DFT results

HSE12s run on InCu4Ca (#216), point defect N_i (q = 0), 24-site supercell finished: mean density of states in a window of roughly ±0.4 eV centred on E_F = 0.300 states/eV per atom
DFT-PBEsol run on XA-type GaCoMn2, (110) surface, t_film = 8.0 Å (remark: doubtful) finished: net magnetic moment μ = 1.10 μB/atom
SG4 run on AlZnMg6 (#187), point defect Vac_Zn (q = 0), 48-site supercell finished: mean density of states in a window of roughly ±0.4 eV centred on E_F = 0.379 states/eV per atom
hybrid DFT (HSE06) run on ZnAuLa2Si2 (#187), (11-20) surface, t_film = 4.3 Å finished: calculated energy gap = 0.00 eV
DFT (r2SCAN) run on HgCd3O4 (#31), (110) surface, t_film = 9.6 Å finished: VBM depth below vacuum = 6.09 eV
DSH run on 3R-CuLaO2 finished: calculated largest spacing between adjacent energy levels near the Fermi level = 4.772 eV, calculated energy separation between the highest filled and lowest empty states = 4.772 eV
r²SCAN+D4 run on TeS2 (#5), 2D form, 4 monolayers finished: E_vac − E_CBM = 3.94 eV
r²SCAN+D3(BJ) run on Pt3TeS2Se3 (#8), 2D form, number of layers: 1 finished: E_f = -0.34 eV/atom
r²SCAN+D3(BJ) run on VZrHfS6 (#8), 2D form, number of layers: 1 finished: maximum site-projected spin moment = 1.075 μ_B
MACE-MPA-0+D3(BJ) (machine-learned potential) run on TiLiSi2O6 (#15), (001) surface, t_film = 5.0 Å finished: surface energy γ = 1.70 J/m^2
DFT (r2SCAN) run on AuPd2Ca3 (#65), (010) surface, t_film = 7.4 Å finished: mean nearest-neighbor separation = 2.981 angstrom, separation of the film's two opposite outermost atomic planes = 5.181 angstrom, separation of the closest pair of atoms = 2.879 angstrom
HISS run on BaAlSnH (P3m1), (11-20) surface, 4.6 Å film finished: E_vac − E_CBM = 3.04 eV
DFT-PBEsol run on Y4Ga2N (I4/mmm), (001) surface, 7.4 Å film finished: electron work function = 2.85 eV
hybrid DFT (HSE06) run on GaCoZr2 (#11), (010) surface, t_film = 5.6 Å finished: mean density of states in a window of roughly ±0.2 eV centred on E_F = 0.720 states/eV per atom
PBEsol+DMFT run on Fe2Gd (#227), point defect Vac_Gd (q = 0), 24-site supercell finished: largest long-lived d-shell local moment in the paramagnetic state = 1.462 μ_B, maximum short-time (τ = 0) d-shell moment = 2.221 μ_B
DFT-PBEsol run on Ni5ZrSc4 (#123) finished: E_f = -0.47 eV/atom
PET-OMat-S (machine-learned potential) run on PtZrSe2Te2 (#164), point defect Te_i (q = 0), 24-atom supercell, elemental reference states (remark: doubtful: it includes the strain energy of another functional's geometry) finished: defect formation energy = 2.25 eV
DFT-PBEsol run on Rh4Sc4Y5 (#87), (110) surface, t_film = 8.3 Å finished: mean density of states in a window of roughly ±0.2 eV centred on E_F = 1.350 states/eV per atom
hybrid DFT (HSE06) run on trilayer nickelate Ni3La4O8, point defect Sb_Ni (site 2 of 2), substitution level 1/6 (remark: doubtful) finished: net magnetic moment of the simulation cell (spin only) = 2.778 μ_B, maximum site-projected spin moment = 1.408 μ_B
SevenNet-0 (machine-learned potential) run on MgSbSe2Br (#12) (remark: without LO-TO splitting) finished: highest phonon wavenumber at q = 0 (without LO–TO splitting) = 225 cm⁻¹
TASK run on AlInPSb (#9), (010) surface, t_film = 12.7 Å finished: VBM depth below vacuum = 5.22 eV
DFT (r2SCAN) run on WNbTiN3 (#174), point defect Vac_N (q = 0), 36-site supercell finished: mean outward displacement of first-shell atoms from the defect site = 0.015 angstrom, maximum change in position of a host atom = 0.041 angstrom
HSEsol run on MgNiO3 (Pnma), (100) surface, 5.1 Å film (remark: doubtful: this k-mesh is coarse for a metal) finished: VBM depth below vacuum = 7.27 eV
DFT (LDA) run on scheelite-type CaMoO4 (I41/a), (001) surface, 8.5 Å film finished: VBM depth below vacuum = 7.68 eV